At the r2SCAN+rVV10 level, Pd2Ta5Mo2N6 [R3m] shows a cell volume per atom of 12 A^3/atom.